Computed values

Formula & Symmetry & Case & Functional & Remark & Result & experiment \\
\hline
KVTe₃ & C222₁, no. 20 & - & MACE-MPA-0 (machine-learned potential) & - & enthalpy of formation -0.5 eV/atom & - \\
Al₆As₅Sb & P4̄m2, no. 115 & - & PBEsol & doubtful & electron effective mass m* 0.26 m_0 & - \\
Ga7P3Bi2Sb2 & R3m & - & r2SCAN0+SOC & - & calculated minimum vertical band gap 0.505 eV & - \\
Zr₂TiAu & P4/mmm, no. 123 & (100) biaxial strain, ε_∥ = +1.6%, ε_⊥ = 0 & HSE06 & without LO-TO splitting & highest-frequency Γ mode without LO–TO splitting 227 cm-1 & - \\
ilmenite CdSnO₃ & - & uniaxially strained by +0.75% along [112̄0] & r2SCAN & - & cell length a 5.473 Å; lattice constant c 14.99 Å; mass density 7.114 g/cm3; average nearest-neighbor distance 2.088 Å; minimum first-shell coordination distance d_min of Sn 2.051 Å; maximum distance from Sn to its first-shell neighbors 2.118 Å & unstrained CdSnO3 (ilmenite, R-3): a = 5.453, c = 14.96 Å (298 K); unstrained CdSnO3 (perovskite type, Pnma): density = 7.615 g/cm³ (X-ray cell volume) \\
Pt₄Cd & R3̄m, no. 166 & - & HSE06 & - & mean atomic volume 16 A^3/atom & - \\
Co₃Pt₆CuNi₂ & C2/m, no. 12 & - & r2SCAN & - & mean separation ⟨d⟩ between copper and its 12 closest neighbors 2.674 Å; mean separation ⟨d⟩ between nickel and its 12 closest neighbors 2.671 Å & - \\
BaSr₅Si₂O₁₀ & Fmm2, no. 42 & -2.4% biaxial strain parallel to (001) & HSE06 & - & calculated minimum vertical band gap 5.265 eV & - \\
Ca₃ZnAg₂ & P4/mmm, no. 123 & - & r2SCAN & - & enthalpy of formation -0.3 eV/atom & - \\
LaPdPt4 & Cmmm & - & MACE-MPA-0 (machine-learned potential) & - & enthalpy of formation -0.7 eV/atom & - \\
NaAg₂ScCl₆ & R3̄, no. 148 & - & r2SCAN+D3(BJ) & - & mean clamped-ion dielectric constant 3.443; n_∞ (orientational average) 1.855; birefringence Δn (n_e − n_o) 0.009 & - \\
KTlSSe & I212121 & - & TASK & - & electron effective mass m* 0.62 m_0 & - \\
Ca8SnGeP2 & I4/mmm & - & LDA & - & enthalpy of formation -0.8 eV/atom & - \\
ordered Mo₀.₂₅W₀.₇₅ & Immm, no. 71 & -2% biaxial strain parallel to (010) & PET-OMat-S (machine-learned potential) & - & mean atomic volume 16 A^3/atom & - \\
LaNiSi2 & R-3m & on the lattice of SrNiSi2 & r2SCAN & - & average nearest-neighbor distance 2.552 Å; ⟨d⟩ from the La site to its 20 NNs 3.563 Å & - \\
CaLi₂S₂ & P3̄m1, no. 164 & - & HSE06+D3(BJ) & - & calculated minimum vertical band gap 5.224 eV & - \\
MoNiSn & P6₃/mmc, no. 194 & lattice parameters set to NbNiSn values & PBEsol & - & calculated electronic band gap 0.0 eV & - \\
Y₂Cu₃Zn & Cm, no. 8 & - & PBEsol & - & isotropic aggregate V_P 4.168 km s⁻¹; polycrystalline transverse sound velocity 1.782 km s⁻¹; elastic Debye temperature θ_D 230.8 K & - \\
TiMo₇ & P4/mmm, no. 123 & -3% biaxial strain parallel to (001) & N12 & - & near-Fermi-level density of states (DOS, window half-width ≈ 0.2 eV) 0.523 states/eV per atom; total energy per atom referenced to zero strain 48.72 meV/atom; mean in-plane stress (negative in compression) -17.08 GPa & - \\
ordered Mg₀.₅Cd₀.₅S & Pmmn, no. 59 & - & HSE06 & - & calculated electronic band gap 2.2 eV & - \\
Be₂CdHgSe₄ & I4̄, no. 82 & - & GLLB-SC & - & electron effective mass m* 0.17 m_0 & - \\
InAlB₂SbP₃ & Pmm2, no. 25 & - & BLYP & - & near-Fermi-level density of states (DOS, window half-width ≈ 0.4 eV) 0.167 states/eV per atom & - \\
AgRhS₂ & R3m, no. 160 & - & PBEsol & - & K_0 108 GPa & - \\
La₂InS₄Cl & C2/m, no. 12 & - & mBEEF & - & electron effective mass m* 0.30 m_0 & - \\
V4Ni & C2/m & - & HSE06 & - & enthalpy of formation -0.1 eV/atom & - \\
TaSi & Pnma & - & r2SCAN & - & min. optical phonon freq. at Γ (imag. as negative) 100.6 cm-1 & - \\
InAlBP₃ & Cm, no. 8 & - & GW (G₀W₀@PBEsol) & - & calculated minimum vertical band gap 1.406 eV & - \\
chalcopyrite CuBS₂ & - & - & PET-OMAD-S (machine-learned potential) & - & enthalpy of formation -0.4 eV/atom & - \\
ScIr₂Ga & Fm3̄m, no. 225 & - & PBEsol & - & mean atomic volume 15 A^3/atom & - \\
PdAuSn & I4mm, no. 107 & - & OFR2 & - & mean atomic volume 18 A^3/atom & - \\
NbRuAs & F4̄3m, no. 216 & - & PET-MAD-S 1.6 (machine-learned potential) & - & K_0 172 GPa & - \\
Au₃Ag & Pmm2, no. 25 & external pressure of 1.5 GPa & r2SCAN & - & near-Fermi-level density of states (DOS, window half-width ≈ 0.2 eV) 0.309 states/eV per atom; mean magnitude of the group velocity on the Fermi surface 11.07 10⁵ m/s & - \\